Q: What does r²SCAN ΔSCF give for Al incorporated on the Hf sublattice in monoclinic HfO2 (charge -1, atom: O with 1 Al at 2.07 Å and 3 Hf at 2.13 to 2.27 Å, 2.1 Å from the defect) (remark: such values missed their lab check)?
A: The O 1s binding energy shift with respect to the corresponding site in the pristine bulk is -0.49 eV, the O 1s core-level binding energy shift relative to the average over O sites in the perfect crystal is -0.25 eV, the initial-state contribution to the O 1s core-level shift relative to the same site in the perfect crystal is -0.52 eV and the final-state contribution to the O 1s core-level shift relative to the same site in the perfect crystal is 0.03 eV.

Task: estimate the r²SCAN+rVV10 result for an unsupported (110) nanosheet comprising 8 cationic layers of orthorhombic Pca21-Hf0.5Zr0.5O2 (polar axis c, Hf and Zr in alternate planes, with 3 × (O replaced by NH) on each face per 37 Å² cell) (remark: the same calculation in HSE06 missed its lab check; sensitive to the arrangement of H; the k-mesh can miss a band edge).
Answer: mean bulk-based ionization potential (IP) of the top and bottom surfaces 6.17 eV